rev-vdW-DF2 gives the band of the antisymmetric Si-O stretch of O bonded to C and Si (mixed with the O-C stretch of CH3 bonded to O; one mode per cell) at the reacting site after the step O-H* + SiPh(OMe)3 → O-SiPh(OMe)2* + MeOH on amorphous SiO2 with 4.1 OH per nm² (1.5 nm² cell) (remark: one small patch, and a learned potential made the glass; the product may have lower forms) a mean length of the stretching bonds of 1.644 Å.

r2SCAN+rVV10 predicts that the band of the Hf-N stretch of NH2 bonded to Hf (one mode per cell) at the reacting site before the step N-HfCl2(NH2)* + NH3 → N-HfCl(NH2)2* + HCl (earlier: HfCl4 binds at N-H and loses Cl as HCl, then NH3 replaces the grafted group's Cl with NH2, releasing HCl) on (0001) surface of β-Si3N4 bearing 6.0 NH2 and 6.0 NH per square nanometer (1.5 nm² cell) has a mean length of the stretching bonds of 2.107 Å and a Cartesian force constant between the bond's two atoms (along the bond) of 11.5 eV/Å².